Computed values

## fluorinated m-HfO2(001) with 7.6 bridging F/nm², surface Hf atom (bonded to 4 O and 2 F, and to Cl of the adsorbate; 1.0 Å below the adsorbate-free surface's top heavy atom) beside intact adsorbed ZrCl4, coverage 0.95 per nm²
PBEsol ΔSCF on r2SCAN+rVV10 geometries results
remark: its lab check passed, but had no case like this; one of several forms of this termination; the surface is metastable, as it has a lower form; less sure for a transition metal in a compound
EB(Hf 4f7/2) − EB(substrate Hf 4f7/2): 0.05 eV